Computed values

| formula | functional | length of the Zr-O bond to the dissociating ligand before dissociation [angstrom] | Wiberg-Mayer bond order to the leaving group (total) | relaxed force constant of the breaking bond [N/m] | total Bader charge of the departing ligand in the reactant complex [e] | electronic bond dissociation energy without fragment relaxation [kJ/mol] |
|---|---|---|---|---|---|---|
| gas-phase reaction ZrF3(OH) → ZrF3 + OH | PBE0-D3(BJ) | 1.897 | 1.06 | 443 | -0.64 | 555 |